Computed values

PET-OMAD-S+D3(BJ) (machine-learned potential) predicts that AgCdGaTe₃ (No. 9) has a compression modulus of 50 GPa.